DFT results

compound; symmetry; theory; formation energy [eV/atom]; experimental value
C₅Mn₂SiTi₄; P6₃/mmc; DFT-r2SCAN; -0.7; -
SnGe5Si; R-3m; DFT-r2SCAN; 0.1; -
MgO₅SbSc; P-1; r2SCAN+rVV10; -2.7; -
Pd₂S; Pbam; r2SCAN+rVV10; -0.3; -
Ag₂SbZn; P4/nmm; r2SCAN+rVV10; 0.1; -
Cr4MnFe2; I4/mmm; DFT-r2SCAN; 0.3; -
Fe₃GeSn₆; C2/m; DFT-r2SCAN; 0.2; -
CdInLiTe₄Zn; I-4; DFT-HSE06; -0.7; -
TaVSbTe6; P-31c; r2SCAN+rVV10; -0.2; -
Zr3Mo2Co2Si2; Amm2; DFT-r2SCAN; -0.5; -
MgSiP2; Pna21; DFT-r2SCAN; -0.5; -
MoSn3As6; P21; r2SCAN+rVV10; -0.1; -
CdCl2-type manganous chloride; -; r2SCAN+U+rVV10; -1.6; formation enthalpy -482.4 kJ/mol (298 K)
ordered K₀.₅Li₀.₅O; C2/m; DFT-r2SCAN; -1.4; -
Sc₂Te₅V; Pc; r2SCAN+rVV10; -1.1; -
AlCd₄PTe₄; P2₁; r2SCAN+rVV10; -0.5; -
Mg2Sc2Se5; C222; r2SCAN+rVV10; -1.7; -
Ba₅Sb₃; P6₃/mcm; r2SCAN+rVV10; -1.3; -
CaCuNiTe₃; P1; DFT-r2SCAN; -0.7; -
CFe₂Y₂; R-3m; DFT-r2SCAN; 0.1; -
ordered CdTe₀.₅Se₀.₅; P-4m2; r2SCAN+rVV10; -0.6; -
Ni₂Pd₄Sc; Cmmm; DFT-PBEsol; -0.5; -
MnFe2IrO6; I212121; r2SCAN+U; -1.5; -
O₄Si₃; C222; DFT-r2SCAN; -2.4; -